Computed values

| Compound | Symmetry | Functional | Calculated bandgap [eV] |
|---|---|---|---|
| trigonal TlSbP₂O₈ | No. 147 | HSE06 hybrid DFT | 4.4 |